Calculated properties

Q: What does hybrid DFT (HSE06) give for an O vacancy holding one H (charge 0; as H on metal; the missing O was bonded to 1 In and 3 Ga; nearest metals Ga at 1.4 Å, Ga at 2.2 Å, In at 2.3 Å, Ga at 2.7 Å and Ga at 3.3 Å) in amorphous In-Ga oxide (In:Ga = 1:2) (remark: not checked against measurements; a learned potential made the glass; it may ionize in a larger cell)?
A: The energy relative to the mean of the two neighbouring charge states (positive if this form is never stable) is 0.32 eV.

Task: estimate the hybrid DFT (HSE06) result for Ti on Si's site near the interface of SiO2 on Si3N4 (1.1 Å into the amorphous SiO2 from interface 2, at a site bonded to 1 N + 3 O) (remark: one site in one model).
Answer: net spin moment (charge state -1) 1 μB, length of the Ti atom's shortest bond, to O (charge state -1) 1.894 Å, intrinsic atomic orbital (IAO) charge of the Ti atom (charge state -1) 1.37 e and largest Hirshfeld spin of one atom, on Ti (charge state -1) 0.89 μB

Task: estimate the rev-vdW-DF2 on r2SCAN+rVV10 geometries result for one O2 molecule on free-standing monolayer 1H-MoS2 with one Mo vacancy (in its physisorption well) (remark: the molecule can also react with the sheet).
Answer: net spin moment 2 μB

Q: What does rev-vdW-DF2 give for O diffusion from below toward the Si-terminated (111) facet of C54 TiSi2 (axes a < b < c, the most weakly bound atom of an adsorbed layer of 4.4 O atoms/nm² (3 per cell), with the others left on the surface, from its most stable site 2.15 to 4.3 Å deep to that up to 2.15 Å deep) (remark: not checked against measurements; the clean surface is partly reconstructed; not the effective barrier, as the route passes a lower minimum that would trap the atom)?
A: The energy of the saddle point relative to the starting site (without zero-point energy) is 0.49 eV.

Q: What does harmonic transition-state theory on RPBE//rev-vdW-DF2 give for the reaction Al(CH3)3Cl* + ZrCpCl2* → Zr(CH3)CpCl2* + Al(CH3)2Cl* on Al-terminated D023-ZrAl3(110)?
A: The log10 of the forward rate constant in s⁻¹ (200 °C, per site at unit coverages) is -3.2, the log10 of the forward rate constant in s⁻¹ (300 °C, per site at unit coverages) is -0.6, the log10 of the forward rate constant in s⁻¹ (400 °C, per site at unit coverages) is 1.2 and the log10 of the backward rate constant in s⁻¹ (300 °C, per site at unit coverages) is 3.3.

Q: What does hybrid DFT (HSE06) give for a Ca–vacancy defect pair (Ca_Al–V_Al) in α-aluminium oxide (in its lowest form at each charge) (remark: the supercell may bias an open shell's anisotropy; not checked against measurements)?
A: The change in formation energy at a hydrostatic volume change of -1.5% (charge -3, Fermi level at the valence band top) is 438 meV, the change in formation energy at a hydrostatic volume change of +1.5% (charge -3, Fermi level at the valence band top) is -452 meV, the change in formation energy at -2% biaxial strain in the (001) plane (charge -3, Fermi level at the valence band top) is 476 meV, the change in formation energy at +2% biaxial strain in the (001) plane (charge -3, Fermi level at the valence band top) is -1282 meV, the change in formation energy at -1% strain under uniaxial stress along [100] in the most favourable orientation (charge -3, Fermi level at the valence band top) is 19 meV and the change in formation energy at +1% strain under uniaxial stress along [100] in the most favourable orientation (charge -3, Fermi level at the valence band top) is -273 meV.

Q: What does rev-vdW-DF2 give for the reaction N2H4* → 2 NH2* on Ru(10-15) precovered with 1.2 dmpd per nm² (1.69 nm² cell, dmpd: 2,4-dimethylpentadienyl) (remark: this method missed its lab check on clean surfaces' barriers)?
A: The activation barrier from the adsorbed reactant is 0.40 eV and the reverse activation barrier from the separately adsorbed products is 2.82 eV.

Task: estimate the DFT (r2SCAN) result for Y on Hf's site next to interstitial H in HfSiO4 (I41/amd) (in its lowest form at each charge) (remark: not checked against measurements).
Answer: relaxation volume (charge 0) 9.8 Å³, slope of the formation energy with tensile biaxial strain in the (001) plane (charge 0) -194 meV/%, slope of the formation energy with tensile strain under uniaxial stress along [100] (charge 0, minimum over orientations) -114 meV/% and slope of the formation energy with tensile strain under uniaxial stress along [100] (charge 0, maximum over orientations) -71 meV/%

Q: What does DD-PBE0 on HSE06 geometries give for F on O's site next to a vacancy of Zr in ZrSiO4 (I41/amd) (charge 0, spin 1/2, about C1 symmetry, nucleus: Zr with 8 O at 1.98 to 2.41 Å, 2.41 Å from the atom with the most spin) (remark: this charge is never the stable one; the isotropic part is numerically unsure by about 3 MHz; the isotropic part lacks core polarization)?
A: The isotropic ⁹¹Zr hyperfine coupling a is 7.32 MHz.

Q: What does r2SCAN ΔSCF on r2SCAN+rVV10 geometries give for a Cl atom (bonded to Si of the surface; one of 2 alike) of reacted AlCl3 (split into AlCl (on N) and 2 × Cl (on Si)) on bare (10-10) face of beta-Si3N4 (coverage 0.76 per nm²) (remark: its lab check passed, but had no case like this; other products may be lower)?
A: The core-level Cl 2p3/2 binding energy (from the vacuum level of the adsorbate-free surface, calibrated to one measured line) is 205.47 eV.

Task: estimate the CCSD(T)//ωB97X-D3(BJ) result for the gas-phase dissociative electron attachment e⁻ + MgH(NEt2) → Mg(NEt2) + H⁻ (remark: not checked against measurements).
Answer: thermochemical threshold energy at 0 K 2.31 eV

Q: What does HSE06 on r2SCAN+rVV10 geometries give for non-polar orthorhombic (Pbcn) HfO2 (clamped to the polar phase's (101) plane at +3% biaxial strain, in its own lowest orientation) (remark: not checked against measurements)?
A: The highest filled level relative to the polar Pca21 film's (aligned at the anions) is -0.46 eV and the lowest empty level relative to the polar Pca21 film's (aligned at the anions) is 0.16 eV.

Task: estimate the binary-encounter-Bethe (BEB) theory on G0W0 levels//ωB97X-D3(BJ) result for gaseous Rh(OMe)2 (name: dimethoxorhodium) (remark: not checked against measurements).
Answer: electron-impact ionization rate coefficient (Maxwellian electrons, kT = 2 eV) 5.7e-16 m³/s, electron-impact ionization rate coefficient (Maxwellian electrons, kT = 3 eV) 4e-15 m³/s, electron-impact ionization rate coefficient (Maxwellian electrons, kT = 5 eV) 2.3e-14 m³/s and electron-impact ionization rate coefficient (Maxwellian electrons, kT = 10 eV) 1.1e-13 m³/s

Task: estimate the DFT (r2SCAN) result for a Pt-on-Sn substitution (Pt_Sn) in rutile stannic oxide (P4_2/mnm) (in its lowest form at each charge) (remark: not checked against measurements).
Answer: relaxation volume (charge 0) -3.4 Å³, slope of the formation energy with tensile biaxial strain in the (001) plane (charge 0) 67 meV/% and slope of the formation energy with tensile strain under uniaxial stress along [100] (charge 0) 13 meV/%

Q: What does HSE06 on r2SCAN geometries give for an O atom (neighbours Ga at 1.82 Å (which has 4 O), Zn at 1.94 Å (4 O), In at 2.16 Å (3 O); 3.03 Å from the defect) at an O vacancy (charge +1; the missing O was bonded to 2 In and 1 Zn; nearest metals In at 2.1 Å, Zn at 2.4 Å, Zn at 2.8 Å, Zn at 3.7 Å and Ga at 4.0 Å) in InGaZnO4 in a low-density amorphous state at 4.75 g/cm³ (remark: a learned potential made the glass; this form is never the stable one in HSE06)?
A: The net s spin on the atom (in its PAW sphere) is 0.011 electrons and the net p spin on the atom (in its PAW sphere) is 0.063 electrons.

Q: What does hybrid DFT (HSE06) give for Si on B's site next to Si on B's site in BN (F-43m) (charge +1, spin 1/2, about C2v symmetry, nucleus: N with 4 B at 1.53 to 1.57 Å, 3.92 Å from the atom with the most spin, mean of 2 alike)?
A: The principal ¹⁴N hyperfine value (smallest in size) is 6.50 MHz, the principal ¹⁴N hyperfine value (middle in size) is 6.51 MHz, the principal ¹⁴N hyperfine value (largest in size) is 7.43 MHz and the core-polarization part of the isotropic ¹⁴N hyperfine coupling is -0.08 MHz.

Task: estimate the binary-encounter-Bethe (BEB) theory on G0W0 levels//ωB97X-D3(BJ) result for gaseous VI (name: vanadium monoiodide) (remark: not checked against measurements).
Answer: peak total electron-impact ionization cross section 10.8 Å² and electron energy at the peak of the ionization cross section 58 eV

Q: What does r2SCAN+rVV10 on rev-vdW-DF2 geometries give for an ordered monolayer of the carboxylic acid C9H18O2 (R-COOH → RCOO* + ½ H2, R = octyl) on clean titanium (0001) surface (4.49 molecules per nm², 1 per cell) (remark: not checked against measurements; r2SCAN+rVV10's magnetism here may be an artefact; a carboxylate has bent over, and binds through its carbon too; without spin, though the layer may be magnetic)?
A: The reaction energy per molecule (from the uncoated surface and the gas, negative if favourable) is -5.98 eV.

Task: estimate the transition-state theory on RPBE with PBEsol's prefactor result for isolated Sb(ads) at step B (triangular microfacet) of Hf(0001) (remark: the same calculation in r2SCAN+rVV10 missed its lab check on barriers).
Answer: rate per path of hopping along the step's foot (25 °C) 1e+06 s⁻¹, rate per path of hopping along the step's foot (100 °C) 1.9e+07 s⁻¹, rate per path of hopping along the step's foot (250 °C) 5.2e+08 s⁻¹ and rate per path of hopping along the step's foot (400 °C) 3.3e+09 s⁻¹

Q: What does rev-vdW-DF2 on r2SCAN+rVV10 geometries give for the reaction Al-N + H2S → Al-SH + H-N of one molecule with one Al-N bond in amorphous AlN (at one 1.81 Å bond picked for a low transition state and for a low product, with the attacked Al bonded to 4 N, and the leaving N to 4 Al at angles of 86°, 109° and 126° to the bond) (remark: not checked against measurements; a learned potential made the glass; other bonds change too; the search is unsure in glasses with a metal)?
A: The energy of the molecule beside the bond before it reacts (relative to the free gas and the empty glass) is 1.25 eV.

Q: What does hybrid DFT (HSE06) give for O-site N near the a-HfO2/a-InGaZn4O7 interface (0.7 Å into the amorphous HfO2 from interface 2, at a site bonded to 3 Hf) (remark: one site in one model; one charge is only metastable; the defect moves or rebonds away from this site; includes a wider rearrangement of the stack; not converged with the cell's size; its depth differs with its charge; this method missed its lab check; includes rebonding)?
A: The vertical level above valence band of amorphous InGaZn4O7 (charge +3 to +4) is 0.24 eV and the mass-weighted displacement ΔQ between the charge states (+4/+3) is 20.8 amu^½ Å.

Task: estimate the PW6B95-D3(BJ)//ωB97X-D3(BJ) result for the gas-phase reaction Si(OCH3)3(CH2CH2CH3) + cyclo[NHSiH2NHSiH2] → Si(OCH3)2(CH2CH2CH3)(NHSiH2NHSiH2OCH3) (second reactant: a molecular model of a silazane ring of two Si; surface modeled: silicon nitride) (remark: not checked against measurements; a structure keeps a stray imaginary mode).
Answer: reaction enthalpy at 298 K -108.5 kJ/mol

Task: estimate the harmonic transition-state theory on RPBE//rev-vdW-DF2 result for the reaction Ni(CH2CHCH2)(Cp)* → Ni(Cp)* + CH2CHCH2* on Ni-terminated δ-Ni2Si(100) (axes b < a < c) precovered with 3.8 Cl per nm² (1.05 nm² cell) (remark: the layer rearranges into a higher form than its reference, and a lower one may exist; the barrier may be too high, as the path starts above the reactants' lowest state; may be too fast, as any rise to the separated fragments isn't counted; the reactant is unbound in this method, so this means little).
Answer: log10 of the forward rate constant in s⁻¹ (200 °C) 10.8, log10 of the forward rate constant in s⁻¹ (300 °C) 11.2 and log10 of the forward rate constant in s⁻¹ (400 °C) 11.6

Q: What does DFT-PBEsol give for sphalerite-type GaN with Ca and Sn occupying 25% and 25% of the cation sublattice, respectively (stress-free, one quasi-random Ga24Ca12Sn12N48 cell) (remark: not checked against measurements)?
A: The lattice constant a is 4.790 Å.

Task: estimate the DFT-PBEsol result for polar orthorhombic (Pca21) Hf0.5Zr0.5O2 with Ca on 3.12% of the cation sites and W on 3.12% of the cation sites (stress-free, one quasi-random Hf15Zr15CaWO64 cell, uniform polarization reversal with the polar and spacer layers swapping roles) (remark: not checked against measurements).
Answer: switching barrier 49.2 meV per formula unit, energy of the reversed state relative to the start, with the dopants left in place 0.2 meV per formula unit and spontaneous polarization (half the charge switched along c) 53.4 μC/cm²

Task: estimate the RPBE on r2SCAN geometries result for an In-on-N substitution (In_N) in TaN (tantalum mononitride) (P-6m2) (remark: not checked against measurements; may not be converged with the cell's size).
Answer: solution energy (against bulk In and N2) 12.62 eV

Task: estimate the hybrid DFT (HSE06) result for a Cu interstitial defect (Cu_i) in Si (elemental silicon) (charge 0, spin 1/2, about Td symmetry, nucleus: Si with 4 Si at 2.35 to 2.36 Å, 4.78 Å from the atom with the most spin, mean of 4 alike) (remark: probably depends on the cell's size).
Answer: net spin on the atom (in its Voronoi cell) 0.027 electrons, net s spin on the atom (in its PAW sphere) 0.007 electrons and net p spin on the atom (in its PAW sphere) 0.007 electrons

Task: estimate the DD-PBE0 on HSE06 geometries result for a N–Zn defect pair (N_O–Zn_In) in cubic indium sesquioxide (charge -1, spin 1/2, on the In site with 6 O at a mean 2.19 Å, about C1 symmetry, nucleus: In with 1 N at 2.16 Å and 5 O at 2.18 to 2.24 Å, 2.16 Å from the atom with the most spin).
Answer: net spin on the atom (in its Voronoi cell) -0.004 electrons

Q: What does HSE06 ΔSCF on r2SCAN+rVV10 geometries give for a C atom (in C2H6O2Sb; bonded to 3 H and C) of the adsorbed product of the step O-Sb(OEt)2* + H2O → O-Sb(OH)(OEt)* + EtOH (earlier: Sb(OEt)3 binds at O-H and loses OEt as EtOH) on α-cristobalite SiO2(101) surface with 4.9 single silanol groups per nm² (coverage 0.61 per nm²) (remark: not checked against measurements; the product may have lower forms; less sure, as electrons probably drifted into a level that the hole pulls down)?
A: The core-level C 1s binding-energy shift (relative to C bonded to 3 H and C in gaseous Sb(OEt)3) is 0.14 eV.

Task: estimate the LAK on r2SCAN geometries result for an In atom (bonded to 5 O; 3.13 Å from the defect) at interstitial H (charge -1; as a hydroxyl; nearest metals In at 2.6 Å, In at 2.6 Å, In at 2.7 Å, In at 2.8 Å and In at 3.1 Å) in amorphous mixed oxide of indium, gallium and zinc in the atomic proportions 10:1:1 (remark: such values missed their lab check, which had only other elements; a learned potential made the glass; it may ionize in a larger cell; metals trap two of the electrons, and in HSE06 such forms are almost never as stable as charge +1).
Answer: quadrupole coupling C_Q of ¹¹⁵In -227 MHz

Q: What does rev-vdW-DF2 give for the band of the Au-Si stretch of Si bonded to Au and three C (mixed with the skeletal bend at Si bonded to Au and three C; one mode per cell) at the reacting site after the step SiMe3(NMe2) → SiMe3* + NMe2* on pristine Au(111) (1.2 nm² cell) (remark: not checked against measurements; the real surface's full reconstruction is left out; the product may have lower forms)?
A: The infrared intensity (per cell, field normal to the surface) is 11 km/mol.

Q: What does transition-state theory on RPBE with r2SCAN+rVV10's prefactor give for a single Mn adatom at an A step (with a square microfacet) of Os(0001) (remark: the same calculation in r2SCAN+rVV10 missed its lab check on barriers)?
A: The rate per path of hopping along the step's foot (25 °C) is 200 s⁻¹, the rate per path of hopping along the step's foot (100 °C) is 24000 s⁻¹, the rate per path of hopping along the step's foot (250 °C) is 5.8e+06 s⁻¹ and the rate per path of hopping along the step's foot (400 °C) is 1.2e+08 s⁻¹.